| Crystal | Case | Method | Remark | O 1s binding energy shift in the initial-state approximation, relative to the O mean in the pristine film [eV] | O 1s BE shift (initial state only, same atom, defective minus pristine) [eV] |
|---|---|---|---|---|---|
| low-density a-InGaZnO<sub>4</sub> model with ρ = 4.75 g·cm⁻³ | O atom (bonded to 4 Zn; 2.58 Å from the defect) at an O vacancy holding two H (charge 0; as two H on metals; the missing O was bonded to 2 In and 1 Zn; nearest metals In at 2.1 Å, In at 2.5 Å, Zn at 2.5 Å, Zn at 2.6 Å and Zn at 3.7 Å) | r2SCAN | not checked against measurements; a learned potential made the glass; with the core hole its sign may differ | 0.26 | 0.36 |